Calculated properties

At the r²SCAN+rVV10 level, the (010) face of ZnBi2O4 (space group C2/m) (t_film = 5.1 Å) shows an electron affinity of 3.1 eV.
According to revTPSS, the (100) surface of KAuTe2 (space group P4/mbm) (12.1 Å film) has an electron affinity of 4.2 eV.
According to HSE06 hybrid DFT, the (010) surface of SrAgCrTe3 (space group P21/m) (8.4 Å film) has an electron affinity of 4.4 eV.
At the r2SCAN meta-GGA level, the (11-20) face of ZnSnSbBi (space group R3m) (t_film = 4.5 Å) shows an electron affinity of 4.1 eV.
At the r2SCAN meta-GGA level, the (100) face of BaSrCa2Sb2O (space group I4mm) (t_film = 4.8 Å) shows an electron affinity of 1.5 eV.
According to r²SCAN+D3(BJ), a two-dimensional crystal of At2Br (space group C2) (4-layer slab) has an electron affinity of 5.1 eV.
At the r²SCAN+D3(BJ) level, the (010) surface of Ca2AlNbO6 (space group P21/c) (5.4 Å film) shows an electron affinity of 1.6 eV.
At the HISS level, the (010) face of Sr2CoReO6 (space group P21/c) (t_film = 5.5 Å) (remark: not the ground state; doubtful) shows an electron affinity of 2.9 eV.
According to HSE12, the (11-20) surface of AgCl (space group R3m) (6.3 Å film) has an electron affinity of 4.0 eV. Experimentally, AgCl (Fm-3m) has an electron affinity of 3 eV.
According to HSE06 hybrid DFT, Cr substituting for W in a sheet of WMoTe4 (1 in 6) has an electron affinity of 3.9 eV.
According to DFT-LDA, the (001) face of MgPb6S7 (space group C2/m) (t_film = 9.1 Å) has an electron affinity of 3.7 eV.
According to rVV10, a two-dimensional crystal of AgNCO (space group P21/m) (1-layer slab) has an electron affinity of 4.4 eV.
According to r2SCAN meta-GGA, the (010) face of ScAgSnS3 (space group Cmcm) (t_film = 20.5 Å) has an electron affinity of 4.2 eV.
According to HLE16, the (110) face of In2SbBi (space group I-42d) (t_film = 7.0 Å) has an electron affinity of 4.5 eV.
At the r2SCAN meta-GGA level, the (100) face of UOSe (uranium oxyselenide) (space group P4/nmm) (t_film = 5.7 Å) shows an electron affinity of 4.1 eV.
At the HISS level, the (010) face of ordered Sc0.6In0.2Ga0.2N (space group Imm2) (t_film = 4.5 Å) shows an electron affinity of 2.0 eV.
At the vdW-DF3-opt1 level, the (100) face of AgHg2AlS4 (space group I-42m) (t_film = 14.4 Å) shows an electron affinity of 5.5 eV.
According to r2SCAN meta-GGA, the (010) face of double perovskite Sr2YSbO6 (t_film = 8.8 Å) has an electron affinity of 3.1 eV.
According to r2SCAN meta-GGA, the (100) face of BeZn3Se4 (space group I-42m) (t_film = 13.8 Å) has an electron affinity of 4.9 eV.
At the r²SCAN+rVV10 level, the (11-20) face of BaMnPtO6 (space group P312) (t_film = 5.1 Å) shows an electron affinity of 5.8 eV.
At the vdW-DF level, a two-dimensional crystal of Zr3S2Se4 (space group C2/m) (1-layer slab) shows an electron affinity of 5.1 eV.
At the PBEsol+D3 level, the (110) face of ordered HgSe0.5Te0.5 (space group Pmn21) (t_film = 12.0 Å) shows an electron affinity of 4.2 eV.
At the DFT-LDA level, the (010) face of ordered Sn0.25Si0.75 (space group Imm2) (H-capped slab of thickness 19.8 Å) shows an electron affinity of 4.2 eV.
According to r²SCAN+D3(BJ), the (100) face of Ta2NbO6 (space group P42/mnm) (t_film = 9.9 Å) has an electron affinity of 4.7 eV.